Calculations on CsSnBrICl (P4/mmm) (1 + 1 superlattice) with PET-OMAD-S (machine-learned potential) yield an E_form of -1.26 eV per atom.
Calculations on trigonal ordered Al0.25In0.25Ga0.5Sb (No. 156) (2:2 superlattice) with MACE-MPA-0 (machine-learned potential) yield an E_form of -0.15 eV per atom.
Calculations on trigonal ScInO3 (No. 156) (3:3 superlattice) with MACE-MPA-0 (machine-learned potential) yield an E_form of -2.57 eV per atom.
With MACE-MPA-0 (machine-learned potential), we obtain for tetragonal CrS2 (No. 122) an E_form of -0.37 eV per atom.
Calculations on monoclinic ScTaAlAs (No. 6) with PET-MAD-S 1.6 (machine-learned potential) yield an E_form of -0.50 eV per atom.
Calculations on orthorhombic LiSbSe2 (No. 59) with revTPSS yield an E_form of -0.70 eV per atom.
With MACE-MPA-0 (machine-learned potential), we obtain for monoclinic Ta2HfNbV2C4 (No. 6) (1:1 superlattice) an E_form of -0.53 eV per atom.
With rev-vdW-DF2, we obtain for a free-standing 2D crystal of NiSO an E_form of -0.41 eV per atom.
Calculations on tetragonal NbSbTe8 (No. 83) (2:2 superlattice) with PET-OMat-S (machine-learned potential) yield an E_form of -0.14 eV per atom.
With DFT-PBEsol, we obtain for tetragonal MoGeSi (No. 107) an E_form of -0.40 eV per atom.
With AM05, we obtain for tetragonal ordered Mo0.5W0.5GeSi (No. 99) (1:1 superlattice) (remark: doubtful: it includes the strain energy of another functional's geometry) an E_form of -0.33 eV per atom.
With PET-OMAD-S (machine-learned potential), we obtain for tetragonal ordered Cs0.5Rb0.5SnBr3 (No. 123) (2:2 superlattice) an E_form of -1.31 eV per atom.
With DFT-r2SCAN, we obtain for TaMoS4 (Cm) (remark: doubtful: it includes the strain energy of another functional's geometry) an E_form of -1.08 eV per atom.
With PET-OMat-S (machine-learned potential), we obtain for orthorhombic SrPdPt (No. 74) (1:1 superlattice) an E_form of -0.76 eV per atom.
With PBE+D3, we obtain for a free-standing 2D crystal of Bi2Te2Se an E_form of -0.25 eV per atom.
Calculations on a free-standing 2D crystal of BiSbTe3 with PBE+D3 (remark: doubtful: it includes the strain energy of another functional's geometry) yield an E_form of -0.11 eV per atom.
With PET-OMat-S+D3(BJ) (machine-learned potential), we obtain for a free-standing 2D crystal of GaSe an E_form of -0.50 eV per atom.
Calculations on 2H-CuGaO2 with SevenNet-l3i5 (machine-learned potential) yield an E_form of -1.33 eV per atom.
With DFT-PBEsol, we obtain for monoclinic ordered SnPbSSe0.5Te0.5 (No. 6) (4:4 superlattice) an E_form of -0.41 eV per atom.
Calculations on tetragonal LaSiGe (No. 119) (1:1 superlattice) with PBE+D3 (remark: doubtful: it includes the strain energy of another functional's geometry) yield an E_form of -0.68 eV per atom.
With DFT-PBE, we obtain for triclinic ordered Ge0.5Sn0.25Si0.25O2 (No. 1) (1:1 superlattice) (remark: doubtful: it includes the strain energy of another functional's geometry) an E_form of -1.79 eV per atom.
Calculations on PtPdGe2 (Pmn21) with DFT-PBE yield an E_form of -0.47 eV per atom.
Calculations on trigonal NbWSe2Te2 (No. 156) with DFT (LDA) yield an E_form of -0.44 eV per atom.
Calculations on Na2BiSbS3Te (Cm) (2 + 2 superlattice) with PET-OMat-S (machine-learned potential) yield an E_form of -0.63 eV per atom.